Simulation summary

Formula & Symmetry & Case & Functional & Remark & Result \\
\hline
BaSrHf2O6 & Imm2 & - & GGA-PBE & - & cell volume per atom 14.5 Å³ per atom \\
Sc₂Ge₂Te₅ & P3̄m1, No. 164 & substitutional phosphorus impurity at the tellurium site (P_Te) (next to 6 Ge), 1 out of 20 & rev-vdW-DF2 & doubtful & lattice constant c 17.01 Å \\
(010) SrSnS₃ surface & Pnma, No. 62 & 3.9 Å thick film & GGA-PBE & - & conduction band minimum below the vacuum level 3.88 eV \\
(100) TiVO₄ surface & I4̄m2, No. 119 & 7.5 Å thick film & GGA-PBE & - & work function 4.70 eV \\
GeSi2C2Sn & Cm & neutral Ge vacancy, 36-atom cell & GGA-PBEsol & - & density of electronic states g(E) within roughly 0.4 eV on either side of the Fermi level 0.123 states/eV per atom \\
Ba₂TiNbO₆ & Cmmm, No. 65 & substitutional nitrogen impurity at the oxygen site (N_O) (next to 2 Ti), 1 out of 18 & r2SCAN+D3(BJ) & doubtful: it includes the strain energy of another functional's geometry & energy of substitution 3.38 eV \\
Sn3GeSe8 & P2/m & sheet, 2 layers & PBE+D3(BJ) & - & cleavage energy E_cl 0.38 J m⁻² \\
LaAuSb2 & P4/nmm & - & RPBE & - & density of electronic states g(E) within roughly 0.4 eV on either side of the Fermi level 0.280 states/eV per atom \\
Ga3Al3As2PSb3 & P31m & (10-10) surface, 12.5 Å film & GGA-PBE & - & surface energy 0.42 J m⁻² \\
(112̄0) CaMg₂Bi₂ surface & P3̄m1, No. 164 & 4.8 Å thick film & HSE06 & - & calculated direct gap E_g,dir 1.707 eV \\
(112̄0) In₂PAs surface & P3m1, No. 156 & 6.4 Å thick film & GGA-PBE & - & surface energy 0.47 J m⁻² \\
K₄I₃Cl & Im3̄m, No. 229 & - & r²SCAN & - & electron effective mass 0.33 m_e \\
(100) Pb₃Si₂C surface & I4̄m2, No. 119 & 6.2 Å thick film & PW91 & doubtful: it includes the strain energy of another functional's geometry & surface energy 0.29 J m⁻² \\
GaAs & - & thin (110)-oriented layer, ~10 Å thick & GGA-PBE & - & a 4.079 Å; unit-cell parameter b 5.768 Å; avg. NN distance r_NN 2.477 Å; vertical height h between the lowest and highest atoms 8.579 Å \\
Ti₃SnS₈ & P3̄m1, No. 164 & - & PET-OMAD-S (machine-learned potential) & doubtful: it includes the strain energy of another functional's geometry & formation energy from the elements -1.08 eV/atom \\
Na₅LiC₆ & Imm2, No. 44 & - & r²SCAN & - & electron effective mass 0.79 m_e \\
RuCuAl₄ & R3̄m, No. 166 & neutral hydrogen in an interstitial position (Hᵢ), supercell of 24 atoms & GGA-PBEsol & - & largest host-atom relaxation distance 0.098 Å \\
Au₅Sn & R32, No. 155 & neutral gold vacancy (V_Au) (next to 9 Au and 3 Sn), 24-atom cell, Au-rich growth conditions & r²SCAN & doubtful & E_f 0.18 eV \\
PbBi & Fm-3m & (001) surface, 6.4 Å film & RPBE & - & work function 3.96 eV \\
(110) rutile SnO₂ surface & - & 6.8 Å thick film & GGA-PBEsol & - & surface energy 1.05 J m⁻² \\
Y4AgHg2In & R-3m & (11-20) surface, 12.9 Å film & LDA & doubtful: it includes the strain energy of another functional's geometry & surface energy 1.32 J m⁻² \\
Nb₈CN₇ & P3̄m1, No. 164 & - & GGA-PBE & - & mass per unit volume 8.230 g/cm^3; avg. NN distance r_NN 2.209 Å; a 5.994 Å; lattice constant c 5.533 Å; mean N–neighbor distance (6 nearest neighbors) 2.217 Å; mean C–neighbor distance (6 nearest neighbors) 2.206 Å \\
Si6GeC2Sn3 & Cm & - & r²SCAN & - & cell volume per atom 18.7 Å³ per atom \\
Fe & - & thin (0001)-oriented layer, ~10 Å thick & GGA-PBE & doubtful & work function 5.18 eV \\